At the DFT-r2SCAN level, triclinic BiMn3(IO3)(SeO3)7 (P1, #1) shows a ρ_calc of 4.28 g/cm³, an energy relative to competing phases of 51 meV per atom and a cohesion energy of 3.80 eV/atom.
At the DFT-r2SCAN level, cubic IrPdSi (F-43m, #216) shows a ρ_calc of 12.18 g/cm³, an energy relative to competing phases of 16 meV per atom, a cohesion energy of 5.93 eV/atom and a N(EF) of 0.34 per eV per atom.
At the r²SCAN+rVV10 level, Ge15Se2 (P-3m1) shows a ρ_calc of 5.27 g/cm³, an energy relative to competing phases of 34 meV per atom and a cohesion energy of 3.92 eV/atom.
At the r²SCAN+rVV10 level, triclinic IrNb3Mo2Te8 (P1, #1) shows a ρ_calc of 7.61 g/cm³, an energy relative to competing phases of 84 meV per atom, a cohesion energy of 4.67 eV/atom and a N(EF) of 0.28 per eV per atom.